Simulation summary

rev-vdW-DF2 gives Rh in place of one W atom in the top plane of the W(100) surface (remark: a whole plane shifted sideways, so it may depend on the slab's size) a height of Rh above the clean surface's top atoms of -0.10 Å, a displacement of Rh from the lattice site of 0.27 Å, a distance from Rh to the nearest W of 2.64 Å, a Bader charge of Rh of -0.70 e and a largest displacement of a host atom of 0.47 Å.
rev-vdW-DF2 predicts that one Rh atom filling a single Ti vacancy 3.1 Å beneath the Si/Ti-terminated (210) facet of TiSi (axes b < c < a) has a height of Rh above the clean surface's top atoms of -3.08 Å, a displacement of Rh from the lattice site of 0.16 Å, a distance from Rh to the nearest Si of 2.47 Å, a distance from Rh to the nearest Ti of 2.98 Å, a Bader charge of Rh of -0.69 e and a largest displacement of a host atom of 0.13 Å.
rev-vdW-DF2 gives Rh in place of one Ti atom 4.2 Å below the Si-terminated C49-TiSi2(021) surface (axes a < c < b) (remark: the real surface would probably be partly covered by its own adatoms) a height of Rh above the clean surface's top atoms of -4.40 Å, a displacement of Rh from the lattice site of 0.31 Å, a distance from Rh to the nearest Si of 2.47 Å, a Bader charge of Rh of -0.82 e and a largest displacement of a host atom of 0.11 Å.